{"formula": "I-42d CdSnAs2(110) on F-43m CdS(110)", "xc": "r2SCAN+rVV10 with HSE06 band edges", "remark": "not checked against measurements", "valence band offset Ev(CdSnAs2) − Ev(CdS) [eV]": 1.40, "conduction band offset Ec(CdSnAs2) − Ec(CdS) [eV]": -0.52}